Simulation summary

[r2SCAN+SOC + Boltzmann transport with a constant mean free path] Sc2Rh5GaB2 [P4/mbm, No. 127], r2SCAN structure (remark: the same calculation in r2SCAN missed its lab check; so anisotropic that a polycrystal's value can lie far from the mean): ordinary R_H (B ∥ a, B → 0, 295 K) = 13.5 ×10⁻¹⁰ m³/C, R_H (ordinary, B → 0, B ∥ c, T = 295 K, negative if electron-like) = 12.6 ×10⁻¹⁰ m³/C, direction-averaged ordinary low-field Hall coefficient R_H at 295 K (negative for electrons) = 13.2 ×10⁻¹⁰ m³/C
[r2SCAN+rVV10//rev-vdW-DF2] the reaction BH3* + F* → BH2* + HF* on Mo(321) (remark: not checked against measurements): energy change of the surface reaction, each species adsorbed on its own = 1.63 eV
[r2SCAN+rVV10] a shorted capacitor of wurtzite Al0.67Sc0.33N (0001) between B-ended TiB2(0001) electrodes, 8 cation planes thick, ordered alloy with zigzag chains of the rarer cation, AlB2-type TiB2 strained to fit the film, abrupt single-domain model, at the interface that the polarization points away from (remark: not checked against measurements; the electrode is strained by up to 6.8%; an electrode reconstructed): interfacial N–B contact density (N in the film, B in the electrode) = 10.9 per nm², shortest contact distance between film N and electrode B atoms = 1.49 Å, average length of interfacial contacts between N atoms of the film and B atoms of the electrode = 1.54 Å, interfacial Sc–B contact density (Sc in the film, B in the electrode) = 14.5 per nm², shortest contact distance between film Sc and electrode B atoms = 2.56 Å, average length of interfacial contacts between Sc atoms of the film and B atoms of the electrode = 2.72 Å
[scalar-relativistic Hartree-Fock] an isolated pair of neutral B and Ca atoms, lowest electronic state found, relative to the separate atoms (remark: not checked against measurements): interaction energy at a separation of 1.4 Å = 8.326 eV, interaction energy at a separation of 1.5 Å = 6.164 eV, interaction energy at a separation of 1.6 Å = 4.394 eV, interaction energy at a separation of 1.8 Å = 1.904 eV, interaction energy at a separation of 2 Å = 0.440 eV, interaction energy at a separation of 2.2 Å = -0.258 eV
[rev-vdW-DF2//r2SCAN+rVV10] amorphous HfO2 film surface with an areal OH density of 6.7/nm², (cyclopentadienyl)tris(dimethylamido)hafnium adsorbed on a full inhibitor layer of pyrrole (bound by pyrrole + OH* → C4H4N* + H2O; 3.3 per nm²), less one molecule per cell,, 1.19 nm² cell (remark: not checked against measurements; one patch of a glass that a learned potential made): molecular E_ads, negative for exothermic adsorption = -1.23 eV
[DFT (r2SCAN)] gallium zinc oxide (amorphous, 5 Ga per 1 Zn), O atom (bonded to 3 Ga at 1.84 to 1.96 Å), defect-free, quenched sample 1 (remark: such values missed their lab check; a learned potential made the glass): oxygen-17 quadrupolar coupling C_Q = 5.64 MHz, electric field gradient asymmetry parameter = 0.59
[RPBE//r2SCAN+rVV10] NiAl (110) surface, bare before adsorption, with 13.0 × 10¹⁴ H atoms/cm² adsorbed, removal of one surface atom as Ni(g), 0.92 nm² cell (remark: not checked against measurements; an upper bound): removal energy of the most easily removed site found, with surface species providing any ligands = 4.76 eV
[optB88-vdW on rev-vdW-DF2 geometries] ZrO2(-111) (monoclinic, clean surface), ordered monolayer of the thiol C12H10S (R-SH → RS* + H*, R = biphenyl-4-yl, H* on a surface anion) (remark: this kind of calculation missed its lab check; at one density or more, protons moved, so the layer isn't quite the equation's product): most favorable packing density by energy per molecule (2.25 or 4.51) = 2.25 molecules/nm²
[r2SCAN-D4//ωB97X-D3(BJ)] gas-phase oxidative addition (OA) step [Rh(acac)(CO)] + CH3OH → [RhH(CH3O)(acac)(CO)], acac: acetylacetonate (remark: the same calculation in ωB97M-V missed its lab check on activation energies): activation enthalpy at 298 K relative to the separated reactants on the singlet surface = -25.7 kJ mol⁻¹
[r2SCAN+rVV10] initially clean Al(110) after adsorption of 4.4 F atoms per nm², reaction 1/2 F2(g) → F(surface), 0.90 nm² cell (remark: this method missed its lab check; a rebuilt layer, which a real surface needn't reach): cumulative average reaction energy up to this coverage, starting from zero = -4.72 eV, interval-averaged reaction energy (coverage from 2.2/nm² to the current coverage) = -4.91 eV
[TASK] a-SiO2/a-InGaZnO4 interface with a nearby oxygen vacancy, 1.3 Å into the amorphous InGaZnO4 from interface 1 (remark: one site in one model; one charge is only metastable; the glass itself may hold the carrier; a lower structure may be missing; the same calculation in HSE06 missed its lab check): trap energy E_T − E_V for the +2/+1 transition, with respect to the a-InGaZnO4 valence band = 2.53 eV
[r2SCAN + harmonic transition-state theory] TiAl3 (titanium trialuminide) [I4/mmm, No. 139], B diffusing interstitially, in the fastest direction, within the (001) plane, under 1 bar each of B2H6 and H2, as if the solution stayed dilute and no compound formed (remark: not checked against measurements): common logarithm of the permeability coefficient in atoms per metre per second at 100 °C = -3.3